DFT results

Within DFT (r2SCAN), VWN2 [Imm2] is found to have a lattice parameter along the a axis of 2.818 Å, a lattice constant b of 5.503 Å, a c-axis length of 4.861 Å, a mass density of 11.58 g/cm3, a mean NN distance of 2.118 Å and an average distance between V and its 6 nearest neighbours of 2.129 Å.
HfTiCO [#160] was studied in rSCAN, where its D(E) averaged from about 0.4 eV below to about 0.4 eV above E$_{F}$ equals 0.356 states/eV per atom.
In$_{2}$AlGaS$_{6}$ [#146] was studied in PET-MAD-S 1.6+D3(BJ) (machine-learned potential), where its E$_{f}$ equals -0.9 eV atom⁻¹.
Within DFT (PBEsol), Co$_{4}$Cu$_{5}$Si$_{3}$ [#215] is found to have a D(E) averaged from about 0.4 eV below to about 0.4 eV above E$_{F}$ of 0.798 states/eV per atom.
The (10-10) surface of Mg3Zn2CdO6 [P31m] (14.9 Å film) was studied in DFT (PBEsol), where its E$_{vac}$ − E$_{CBM}$ equals 4.3 eV.
Mg$_{2}$Zn$_{2}$SnSiO$_{8}$ [#44] was studied in rigid-ion Morse (force field), where its atomic volume equals 11 Å³/atom.
Hg$_{4}$Zn$_{2}$S$_{3}$Te$_{3}$ [#6] was studied in PET-OMAD-S (machine-learned potential), where its E$_{f}$ equals -0.3 eV atom⁻¹.
Within WC, a neutral Co vacancy in LiCoAs [P4/nmm] (24-atom cell) (remark: doubtful) is found to have a D(E) averaged from about 0.4 eV below to about 0.4 eV above E$_{F}$ of 0.579 states/eV per atom.
A (100) slab of TiVO$_{4}$ [#113] (9.1 Å film) was studied in DFT (PBEsol), where its maximum site-projected spin moment equals 1.052 Bohr magnetons.
Within DFT-LDA, P$_\text{Te}$ (site 3 of 3) in a sheet of ordered Sb$_{2}$Se$_{1.5}$Te$_{1.5}$ (1 in 6) (remark: doubtful) is found to have a total spin moment m$_{s}$ of the cell of 0.190 Bohr magnetons and a maximum site-projected spin moment of 0.028 Bohr magnetons.
Within RPBE, MgCdSn2O6 [R3] is found to have an E$_{f}$ of -1.6 eV atom⁻¹.
Within RPBE, P substituting for Se in a sheet of ZrSe2 (7.14% P) is found to have an E$_{vac}$ − E$_{F}$ of 5.8 eV.
Neutral Li$_\text{i}$ in B$_{4}$AlNSb$_{4}$ [#8] (30-atom cell) was studied in DFT (r2SCAN), where its largest displacement of a host atom equals 0.853 Å.
Ge substituting for P in InAlP2 [P-4m2] (25% Ge) was studied in DFT (PBEsol), where its theoretical width of the largest electronic gap close to E$_{F}$ equals 0.232 eV and its theoretical highest occupied to lowest unoccupied eigenvalue gap equals 0.000 eV. Experiment gives Al0.5In0.5P (alloy, F-43m) a smallest direct gap of 2.61 eV (film, 6e+17 carriers per cm³, p-type cladding layer in laser structure, photoreflectance).
Within WC, the (10-10) surface of ZrTi2N3 [P-3m1] (5.3 Å film) (remark: doubtful: it includes the strain energy of another functional's geometry) is found to have a surface energy σ of 2.9 J/m^2.
BiSbSeTe2 [P2/m] was studied in r2SCAN+D3(BJ), where its lattice parameter along the a axis equals 7.368 Å, its lattice constant b equals 4.244 Å, its c-axis length equals 10.57 Å, its mass density equals 6.864 g/cm3, its mean NN distance equals 2.999 Å and its conventional unit-cell parameter β equals 103.3 degrees.